Crystal	Symmetry	Functional	Mean nearest-neighbor distance d_NN(V) [Å]
beta-V2O5	P21/m	HSE06+D3	1.583